Computed values

When Na at the C position in 4H-SiC (4H, h-site C, charge +2, 1 unpaired electron, Na relaxed away from the site, interstitial-plus-vacancy-like) is calculated with PBEsol (remark: from a small supercell, whose images affect the defect strongly; rough, as a distortion around the defect is nearly unstable; sensitive to a small gap between the defect's levels), the Na–Si bond-stretching force constant (closest Si atom among the neighbours of Na and of its original site) is 8.4 eV/Å², the longitudinal force constant between Na and each of the 2nd to 3rd nearest Si atoms neighboring it or its starting site is 6.7 eV/Å², the Na–C bond-stretching force constant k (2 closest C among the neighbours of Na and of its original site) is 1.7 eV/Å², the Na–C stretching force constant for the 3rd to 4th nearest C among the neighbors of Na and of its initial site is 1.3 eV/Å² and the radial force constant for the 4th shortest Na–Si contact (counting Si atoms neighbouring Na or its unrelaxed site) is 1.3 eV/Å².